Si-doped polar orthorhombic Hf0.5Zr0.5O2 (Pca2₁) with Si on 3.12% of cation sites, σ = 0, one Zr16Hf15SiO64 SQS supercell, coherent polarization reversal with polar/spacer layer exchange
functional: DFT-PBEsol
remark: the same calculation in r2SCAN+rVV10 missed its lab check; another path to the same state is lower; real films switch at far lower fields
intrinsic coercive field from the path's steepest slope (forward): 12.5 MV/cm
intrinsic coercive field from the path's steepest slope (backward): 14.0 MV/cm

intermediate in the aqueous cleavage of the P-O bond of PO(OH)2-OSi(OH)3 (a cluster model of phosphosilicate glass) by acid hydrolysis with H3O⁺, 3 further explicit waters, etchant at 1 mol/L, associative path; at this point: adduct
functional: ωB97M-V/SMD//B3LYP-D4
P-O Wiberg bond order (bond to the leaving group): 0.59
intrinsic atomic orbital charge on the central P: 2.24 e
intrinsic atomic orbital charge on the leaving O: -1.00 e

bixbyite In2O3, Fe_i center, net charge: +3, number of unpaired electrons: 5
functional: DFT-PBEsol
distance from Fe to O (the 3 nearest O): 1.94 Å
distance from Fe to O (the 4th to 6th nearest O): 2.35 Å
distance from Fe to In (the nearest In): 2.63 Å

bare NiSi(010), in the setting Pnma, whose b is the shortest axis, C atom (bonded to 3 H and Zn, and to Ni of the surface) of intact adsorbed ZnMe2, coverage 0.89 per nm²
functional: r2SCAN ΔSCF on r2SCAN+rVV10 geometries
remark: not checked against measurements; the thin slab distorts; the surface is metastable, as it has a lower form; at best metastable, as a reacted form is lower
core-level C 1s binding-energy shift (relative to C bonded to 3 H and Zn in gaseous ZnMe2, after adding the adsorbate-free surface's work function): -1.69 eV
initial-state part of the C 1s shift (relative to C bonded to 3 H and Zn in gaseous ZnMe2, after adding the adsorbate-free surface's work function): 1.06 eV
final-state (screening) part of the C 1s shift (relative to C bonded to 3 H and Zn in gaseous ZnMe2, after adding the adsorbate-free surface's work function): -2.75 eV

2H-phase MoSe2 (P63/mmc) with 1% As-for-Se substitution (dopant concentration 3.2×10²⁰ cm⁻³), non-SOC calculation, bulk layered phase, ordered array of charge-neutral dopants, undoped lattice constants from r2SCAN+rVV10
functional: r2SCAN on r2SCAN+rVV10 geometries
remark: the same calculation in HSE06 missed its lab check
optical effective mass (undoped host with as many holes in rigid bands): 0.960 m_e
unscreened plasma energy (undoped host with as many holes in rigid bands): 0.681 eV

Ge(100)-(2×1), with one H on each dimer atom, etch step (*Ge)2(*GeH)GeH + HF(g) + H2O(g) → (*Ge)2GeHF + *GeH2 + H2O(g) (HF breaking the Ge-Ge dimer bond, with H2O as the proton's relay), 1.28 nm² cell
functional: r2SCAN+rVV10
remark: so low a frequency is only rough
lower bound on the transition state's imaginary frequency: 103 cm-1

Cu (space group Fm-3m), C-P pair (interstitial C and P on Cu's site), 108-site supercell
functional: DFT-r2SCAN
C-P distance (in the most stable configuration found): 1.75 Å

bare alpha-Al2O3 (0001), surface Al atom (bonded to 3 O, and to N of the adsorbate; 0.3 Å above the adsorbate-free surface's top heavy atom; one of 3 alike) beside intact adsorbed W(NtBu)2(NMe2)2, surface coverage 0.73 nm⁻²
functional: PBEsol ΔSCF on r2SCAN+rVV10 geometries
remark: its lab check passed, but had no case like this; its calibration, in a metal, may not carry over
core-level Al 2p3/2 binding energy (from the vacuum level of the adsorbate-free surface, calibrated to one measured line): 78.06 eV

bond scission in CH3CC* yielding CH2CC* + H* on hexagonal MoSi2(10-11) terminated by Si atoms
functional: rev-vdW-DF2
C-H distance in the transition state (breaking bond): 1.69 Å
magnitude of the transition state's imaginary frequency (rigid slab): 1194 cm-1
net Bader charge on the adsorbate in the transition state: -2.54 e
zero-point correction to the forward barrier: -0.20 eV

t-Hf0.5Zr0.5O2 (112) slab in vacuum (P42/nmc, 8 cation layers), top and bottom each with 1 NH instead of O per 37 Å² cell, alternating atomic layers of Hf and Zr, (hkl) in the 3.6 × 3.6 × 5.2 Å setting
functional: r2SCAN+rVV10
remark: not checked against measurements; it may have no barrier to the lower form; sensitive to the arrangement of H; only metastable
mean bond length of O bound to 3 cations (at the face with the lower vacuum level): 2.16 Å
mean Bader charge of O bound to 3 cations (at the face with the lower vacuum level): -1.33 e
mean bond length of OH bound to 2 cations (at the face with the lower vacuum level): 2.30 Å
mean Bader charge of OH bound to 2 cations (at the face with the lower vacuum level): -0.74 e

methylated a-SiO2 (SiOCH model) with 2.8 Si-CH3 and 1.4 OH per nm², reaction C-H* + RuO4 → C-(RuO4·H)* at a full inhibitor layer of (dimethylamino)dimethyl(octyl)silane (bound by SiMe2(nOct)(NMe2) + H* → SiC10H23* + C2H7N; 0.7 per nm²), 1.45 nm² surface unit cell, gas-phase pressure of 10 Pa
functional: transition-state theory on rev-vdW-DF2//r2SCAN+rVV10
remark: not checked against measurements; an unconfirmed saddle; one patch of a glass that a learned potential made; the product can fall back, so it assumes a further step that takes 1 s; the slab may have a lower form; with estimated vibrations
log10 of the net rate per site in s⁻¹, ignoring competing reactions (150 °C): -9.1
log10 of the net rate per site in s⁻¹, ignoring competing reactions (250 °C): -7.9
log10 of the net rate per site in s⁻¹, ignoring competing reactions (350 °C): -8.6

bare molybdenum(110), dicarbonyl(methylcyclopentadienyl)(nitrosyl)molybdenum adsorbed, 1.12 nm² of surface per supercell
functional: optB88-vdW//r2SCAN+rVV10
remark: not checked against measurements; the adsorbed molecule has a nearly broken bond
molecular adsorption energy (negative if bound): -5.97 eV

Pt substitutional at the Se site of freestanding single-layer 2H-WSe2
functional: rev-vdW-DF2
remark: not checked against measurements
formation energy when neutral (from fcc Pt and solid Se): 2.63 eV

an isolated pair of neutral Cr and Nb atoms, lowest electronic state found, relative to the separate atoms
functional: scalar-relativistic r2SCAN
remark: not checked against measurements
interaction energy (0.25 Å apart): 10108.4 eV
interaction energy (0.3 Å apart): 6711.2 eV
interaction energy (0.35 Å apart): 4465.7 eV
interaction energy (0.4 Å apart): 3098.4 eV
interaction energy (0.45 Å apart): 2225.3 eV
interaction energy (0.5 Å apart): 1631.2 eV

bare W(100), one impact of a neutral 8 eV He atom, incident along the normal, on a line that passes 1.08 Å from W at the top and 1.44 Å from W 1.5 Å below the top, slab at 0 K, at the moment of the greatest force on the projectile
functional: DFT-r2SCAN
remark: not checked against measurements; one trajectory, not a mean
potential energy (relative to the slab at rest and the projectile far away): 4.53 eV

Si substituting for Sc at the Σ5 (210)[001] symmetric tilt grain boundary in L12 Al3Sc, one solute atom per 1.12 nm²
functional: RPBE
remark: not checked against measurements
Rice-Wang change in the work of separation per solute atom (negative if embrittling) (solute at its most stable site on either fracture surface): -0.39 eV